Calculated properties

Ag$_5$SbS$_4$ [C2/m], -1% [100] uniaxial strain by SOGGA -> E(ε) − E(0) 0.452 meV per atom, longitudinal stress in uniaxial tension (+) or compression (−) -0.748 GPa
Mg$_2$PN$_3$ [Cmc2$_1$], +1.5% [001] uniaxial strain by HSE06 hybrid DFT -> calculated direct gap E$_g$,dir 5.852 eV, median energy of optical transitions 10.95 eV, E(ε) − E(0) 1.113 meV per atom, longitudinal stress in uniaxial tension (+) or compression (−) 2.335 GPa
V$_3$Se [I-42m] by DFT-LDA -> DOS within ~0.4 eV of E$_F$ 0.978 states/eV per atom
AgMn2SbTe4 [I-42m] by r2SCAN meta-GGA (remark: not the ground state) -> volume per atom 34.4 A^3/atom
GaNiLaSi [Cmcm] by MACE-MPA-0 (machine-learned potential) (remark: without LO-TO splitting) -> ω$_{max}$(Γ) 268 cm-1
Li$_2$MgSiSe$_4$ [I-42m] by HSE06 hybrid DFT -> volume per atom 23.4 A^3/atom
HgCa$_2$O$_2$I$_2$ [C2/m] by r2SCAN meta-GGA (remark: doubtful) -> hole effective mass m$_h$* harmonically averaged over directions 0.637 m₀
Co$_3$Ge$_2$ [P4/mmm] by SevenNet-0 (machine-learned potential) -> ΔE$_f$ -0.08 eV atom⁻¹